Computed values

[HSE06 hybrid DFT] HfO2 (space group Pca2_1), Zr-Zr pair (Zr_Hf–Zr_Hf), charge -1, spin 1/2, about C1 symmetry, nucleus: Hf with 7 O at 2.06 to 2.23 Å, 3.51 Å from the atom with the most spin (remark: the electron may be partly the host's own): N↑ − N↓ in the atom's Voronoi cell = 0.013 electrons, s-orbital spin population in the atom's PAW sphere = 0.001 electrons, d contribution to the site's PAW-sphere spin magnetisation = 0.012 electrons
[r2SCAN+rVV10] OH-terminated α-cristobalite SiO2(101) with 4.9 single Si-OH groups per nm², loss peak (mostly the O-H stretch of weakly hydrogen-bonded OH bonded to Si) in the infrared difference spectrum (after less before, reacting groups only, field normal to the surface, 20 cm-1 line width) of the step O-HfCl3* + H2 → O-HfHCl2* + HCl (earlier: HfCl4 binds at O-H and loses Cl as HCl), simulation cell of 1.6 nm² (remark: not checked against measurements; the product may have lower forms): per-cell reduction in infrared intensity I_IR, from peak height as a single-line equivalent = 70 km/mol